DFT results

CMoNbSi in P3m1 | PBEsol | formation enthalpy -0.26 eV atom⁻¹